Calculations on RhTiZn (P4mm, #99) with r2SCAN yield a nearest-neighbour Ti–Rh distance of 2.58 Å and a dNN(Zn–Zn) of 2.61 Å.